Calculated properties

We ran r²SCAN on substitutional Gd on the La site in SrLaIr (P3m1) (1 out of 9) and found that its mean density of states in a window of roughly ±0.4 eV centred on EF is 0.504 states/eV per atom, its spin polarization near the Fermi level is 2.16 %, its net spin magnetic moment per cell is 7.285 μ_B and its maximum site-projected spin moment is 7.061 μ_B.
When gallium vanadate (GaVO4) (C2/m) is calculated with r²SCAN+D3(BJ)-ATM (remark: doubtful), the average electron effective mass is 1.90 m_e.